anatase titania(100), 7.5 Å film / GGA-PBEsol / ionization potential: 7.21 eV [experimental value: TiO2 (anatase, I41/amd): ionisation energy = 7.3 eV (valence band maximum relative to vacuum)]
zinc-blende indium(III) phosphide (space group F-43m) / GGA-PBE / calculated band gap: 0.44 eV [experimental value: band gap = 1.34 eV (zincblende, 300 K, direct)]
BN (boron nitride), Ge_N center in a sheet, 1 in 16 / GGA-PBEsol / substitution energy: 8.12 eV
m-gallium(II) telluride, 2D sheet, 1 layer / PBE+rVV10L / ionization potential: 4.97 eV [experimental value: GaTe (C2/m): ionisation energy = 4.95 eV]